Compound & Case & Functional & Remark & ΔE at s = 0.32 Å [meV per 10-atom cell] & ΔE at s = 0.69 Å [meV per 10-atom cell] & ΔE at s = 1.06 Å [meV per 10-atom cell] & ΔE at s = 1.45 Å [meV per 10-atom cell] & ΔE at s = 1.71 Å [meV per 10-atom cell] & ΔE at s = 2.08 Å [meV per 10-atom cell] \\
\hline
monolayer CuSbP2S6 with a CuInP2S6-type structure & uniform polarization reversal at fixed lattice, starting with the dipole pointing up, s is the path length over all atoms & r²SCAN+rVV10 & not checked against measurements & 32.4 & 112.3 & 164.7 & 176.8 & 175.9 & 155.3 \\